Simulation summary

The etch step *SbH + HF(g) → F (on 1 Ga) + *SbH-H (HF splitting its H-F bond; once the site has reacted with 1 HF) on clean GaSb(110) surface (A_cell = 1.58 nm²) was studied in r2SCAN+rVV10, where its length of the new Sb-H bond in the product equals 1.70 Å.